DFT results

SnSi3O8 (Immm)
functional: DFT (PBE)
hole mass (harmonic mean over directions): 1.397 m_e
shear modulus (Hill average): 141.8 GPa
Young's modulus (Hill average): 353.6 GPa
Poisson's ratio (Hill average): 0.246
longitudinal speed of sound in a polycrystal: 9.186 km/s

LiNbCl6 (R-3)
functional: DFT (PBE)
hole mass (harmonic mean over directions): 2.804 m_e
shear modulus (Hill average): 9.40 GPa
Young's modulus (Hill average): 23.02 GPa
elastic constant C11: 23.57 GPa
elastic constant C12: 5.66 GPa

orthorhombic Rb2KCs3Cl3Br3 (Cmm2, no. 35)
functional: DFT (r2SCAN)
remark: doubtful
hole mass (harmonic mean over directions): 1.704 m_e

monoclinic Al4CdO7 (C2/c, no. 15), +2.4% uniaxial strain along [100], other dimensions held
functional: WC
remark: doubtful
hole mass (harmonic mean over directions): 1.498 m_e

Sr2HfZrO6 (Amm2)
functional: DFT (PBE)
remark: doubtful
hole mass (harmonic mean over directions): 1.295 m_e

triclinic Zr2Br5Cl3 (P1, no. 1), +2.4% biaxial strain in the (010) plane
functional: PBE+D3(BJ)
remark: doubtful
hole mass (harmonic mean over directions): 1.810 m_e

monoclinic Si2GeN4 (P21/m, no. 11)
functional: GFN1-xTB (tight binding)
hole mass (harmonic mean over directions): 2.071 m_e

rhombohedral SnTi3O8 (R-3, no. 148)
functional: DFT (PBEsol)
hole mass (harmonic mean over directions): 0.750 m_e

orthorhombic Al2SiO5 (Pnma, no. 62), on the lattice of Ga2SiO5
functional: DFT-LDA
hole mass (harmonic mean over directions): 2.551 m_e

hexagonal PbSi2C3 (P63mc, no. 186), -1.5% biaxial strain in the (11-20) plane
functional: DFT (PBEsol)
remark: doubtful: the gap is so narrow that the bands may be inverted
hole mass (harmonic mean over directions): 0.512 m_e

monoclinic ZrSi2N4 (Pm, no. 6)
functional: DFT (r2SCAN)
remark: doubtful
hole mass (harmonic mean over directions): 1.573 m_e

rhombohedral RuTiO3 (R3c, no. 161), at 7.5 GPa
functional: PW91
hole mass (harmonic mean over directions): 0.758 m_e

YScGaN3 (Imm2)
functional: DFT (PBEsol)
hole mass (harmonic mean over directions): 0.443 m_e

W2Se3Te (P-3m1)
functional: PBE+D3(BJ)
hole mass (harmonic mean over directions): 1.356 m_e
energy relative to the P3m1 order with 6% unlike pairs: 1.049 meV/atom

monoclinic Hf4SSe7 (Cm, no. 8), +2.4% biaxial strain in the (100) plane, other dimensions held
functional: PBE+D3(BJ)
hole mass (harmonic mean over directions): 0.472 m_e
energy relative to the unstrained cell: 10.71 meV/atom
mean in-plane stress, positive in tension: 3.202 GPa

Mg2Hg3STe4 (Cm)
functional: DFT (PBE)
remark: doubtful: the gap is so narrow that the bands may be inverted
hole mass (harmonic mean over directions): 0.087 m_e